Compound, Theory, Remark, Length of the breaking Si-F bond in the transition state [angstrom], Modulus of the imaginary harmonic frequency of the transition structure on a rigid slab [cm-1], net Bader charge of the adsorbate at the transition state [e], Zero-point energy correction to the forward activation energy [eV]
the reaction SiF2I2* → SiFI2* + F* on Si-terminated tetragonal WSi2(112), rev-vdW-DF2, "a lower path, on which other bonds change too, may exist", 1.86, 129, -0.63, -0.05
SiF₃* → SiF₂* + F* on the Si-terminated (101̄1) surface of hexagonal MoSi₂, rev-vdW-DF2, -, 2.10, 118, -0.73, -0.02
"elementary step *SiClF₃ → *SiClF₂ + *F on the Si/Ti-terminated (131) facet of TiSi₂ (C54 structure, a < b < c)", rev-vdW-DF2, DFT didn't follow the whole path, 1.65, 146, -0.23, -0.03
*SiF₂I₂ → *SiFI₂ + *F on NbSi₂(101̄2) (Si-terminated), rev-vdW-DF2, "a lower path, on which other bonds change too, may exist; DFT didn't follow the whole path", 1.75, 36, -0.42, -0.03
*SiF₂N(CH₃)₂ → *SiFN(CH₃)₂ + *F on NiSi₂(111) (Si-terminated), rev-vdW-DF2, -, 2.02, 152, -0.67, -0.04
the reaction SiF(CH3)3* → Si(CH3)3* + F* on Mo(110), rev-vdW-DF2, -, 1.76, 126, -0.38, -0.06
"decomposition SiF₂N(CH₃)₂* → SiFN(CH₃)₂* + F* over Si-terminated IrSi(011), indexed with b < a < c", rev-vdW-DF2, -, 1.99, 190, -0.13, -0.04